Computed values

| Compound | Space group | Theory | Strongest infrared line wavenumber [cm-1] | IR intensity of the most intense mode [km/mol] | ΣI_IR [km/mol] | Largest ω_LO among the polar modes [cm-1] |
|---|---|---|---|---|---|---|
| AgIn3Se5 | P1 | r²SCAN+rVV10 and r²SCAN | 184 | 224 | 1421 | 243 |